Within r2SCAN+U, barium vanadium fluoride (BaV$_2$F$_8$) (C2/m) is found to have a mean Bader basin volume (Ba) of 22.5 Å³, a mean Bader basin volume (V) of 7.9 Å³ and a mean Bader basin volume (F) of 13.8 Å³. ordered Zr$_{0.75}$Ti$_{0.25}$S$_2$ (R$\bar{3}$m) was studied in r2SCAN+rVV10, where its hole mass (in the ab plane) equals 1.7 m_e and its hole mass (along c) equals 0.41 m_e. Within r2SCAN+U, LaCoAsO6 (C2) is found to have a mean Bader charge (La) of 2.32 e, a mean Bader charge (Co) of 1.70 e, a mean Bader charge (As) of 2.88 e and a mean Bader charge (O) of -1.15 e. Within r2SCAN+rVV10, GdAt2Cl (C2/m) is found to have a mean Bader charge (Gd) of 1.90 e, a mean Bader charge (At) of -0.59 e and a mean Bader charge (Cl) of -0.72 e. Within HSE06, cesium copper cobalt chloride (CsCuCo$_2$Cl$_8$) (R$\bar{3}$) is found to have a sizes of the largest moments within atomic spheres (Co) of 2.51 μB and a sizes of the largest moments within atomic spheres (Cu) of 0.81 μB. CoGaAl2 (Cmcm) was studied in r²SCAN, where its shear modulus equals 70.7 GPa, its Young's modulus equals 177 GPa, its Poisson ratio equals 0.25, its density equals 5.48 g/cm³, its hydrostatic bulk modulus equals 117 GPa and its universal anisotropy index equals 0.68. Y$_5$Ga$_2$Sn$_2$ intermetallic (Cmce) was studied in r²SCAN, where its permittivity at 633 nm (ε1) equals -1.7 and its permittivity at 633 nm (ε2) equals 12. Ba2Pd4Ga3Ge (P-4m2) was studied in r²SCAN, where its field gradient Vzz (Ba) equals 1.71 ×10²¹ V/m², its field gradient's asymmetry (Ba) equals 0.41, its quadrupole coupling size (Ba) equals 9.74 MHz, its highest NQR line (Ba) equals 5.00 MHz, its field gradient Vzz (Ge) equals -7.17 ×10²¹ V/m² and its field gradient's asymmetry (Ge) equals 0.00.